## NbRh2Zn (space group I4/mmm)
PET-OMat-S (machine-learned potential) results
K0: 203 GPa